First-principles data

| Crystal | Space group | Method | Average DOS within approximately ±0.2 eV of the Fermi level [states/eV per atom] | Average vF [10⁵ m/s] |
|---|---|---|---|---|
| LaPd2Sn | R-3m | rSCAN | 0.672 | 5.022 |